crystal, symmetry, system, observed, theory, result
monoclinic HfZr2N3, "Cm, no. 8", -1.2% uniaxial strain along [001], -, PET-OMAD-S (machine-learned potential), mean atomic volume 11.5 Å^3/atom
rocksalt HfC, -, -, "Poisson's ratio = 0.17 (298 K), Debye temperature = 553 K (from elastic constants, per gram-atom basis, average or preferred value)", DFT-LDA, Poisson's ratio (Hill) 0.202; aggregate compressional wave velocity VP 6.375 km s⁻¹; aggregate shear-wave velocity VS 3.897 km s⁻¹; elastic-constant Debye temperature TD 560.0 K